Simulation summary

r2SCAN+rVV10 predicts that orthorhombic ordered Ge$_{0.25}$Sn$_{0.75}$C (Pmm2) has a calculated electronic band gap of 0.00 eV.
r2SCAN gives tetragonal WHfO$_{5}$ (I4mm) (remark: doubtful) a directional harmonic mean hole mass ⟨1/m$_{h}$*⟩⁻¹ of 1.570 m₀.